Simulation summary

crystal & theory & remark & result \\
\hline
a-Al$_2$O$_3$–Al$_3$Zr interface & r2SCAN & a learned potential made the glass & separated-electrode WF 4.11 eV; rigid work of separation 1.59 J/m^2 \\
P63/mmc Co(0001) on Pnma PbCl2(001) & r²SCAN+rVV10 with HSE06 band edges & this method failed a lab check: a barrier's change between two metals on one substrate & n-SBH 0.887 eV; p-SBH 3.37 eV \\